DFT results

* Ag2PbGeS4 (space group Ama2): an optimally tuned hybrid (PBE-based, with a spin-orbit correction) computed excess of the least direct gap over the band gap, by the optimally tuned hybrid 0.07 eV
* CsHgScTe3 (space group Cmcm): G₀W₀@r2SCAN (with r2SCAN's spin-orbit coupling added) computed least direct gap by G0W0 with spin-orbit coupling 1.70 eV, computed excess of the least direct gap over the band gap by G0W0 with spin-orbit coupling 0.00 eV
* SrBe2As2 (space group I4/mmm), (103) surface: r2SCAN+rVV10 ionization energy 4.06 eV
* Ga16Sn7ReO32 (space group Cm): r2SCAN energy of formation -1.73 eV/atom
* ErTiO3Cl (space group C2/m): r2SCAN energy of formation -3.43 eV/atom
* TmTa2Fe9 (space group R-3m): r2SCAN bulk modulus 169 GPa
* Ba2MnGe2O7 (space group P-421m): r2SCAN+U bulk modulus 78 GPa
* Ho2NiIn (space group Cmcm), (170) surface, no spin: r2SCAN surface energy 1.17 J/m2
* low-temperature trivanadium pentoxide: HSE06 computed band gap 1.92 eV; vs measured: optical gap = 0.62 eV (semiconducting low-temperature phase, single crystal, 296 K, direct-transition plot, approximate, reflectance)
* Sb4As3Te (space group Pm): r2SCAN+rVV10 net moment 0.00 μB/atom
* Ba2YFeO5 (space group P21/c): r2SCAN largest atomic moment 3.61 μB, magnetisation 0.00 T, lead of parallel spins over the best other order -6 meV per magnetic atom
* niccolite (nickel arsenide): r2SCAN shear modulus 58 GPa, Young's modulus 154 GPa
* CsNaTe (space group P4/nmm): r2SCAN energy of the cheapest swap of two unlike atoms 1.63 eV
* MnP-type RhSb: r2SCAN+rVV10 net moment 0.00 μB/atom
* TaGe (space group Cmcm), (010) surface: r2SCAN surface energy 1.37 J/m2
* alpha-niobium dioxide, Ga_i defect: r2SCAN volume that one added Ga atom takes up 7.6 Å³, change of the cell's net moment with one Ga atom added 1 μB